Calculated properties

compound  system  method  remark  O K-edge XANES onset energy at σ = 0.25 Mb [eV]  O K-edge XAS intensity-weighted average energy (IWAE, 528–548 eV) [eV]  energy of the 1st of 2 peaks in the oxygen K-edge X-ray absorption spectrum [eV]  O K-edge XAS peak position (peak 2 of 2) [eV]
amorphous InGaZnO4 of low density (5.24 g/cm³)  O atom (neighbours Zn at 1.86 Å (which has 4 O), Zn at 1.91 Å (4 O), In at 2.11 Å (5 O)), defect-free, quenched sample 3, 1 eV broadening, energy scale calibrated to ZnO's measured peak  r2SCAN with a full core hole  such values missed their lab check; a learned potential made the glass  531.61  538.51  533.9  536.5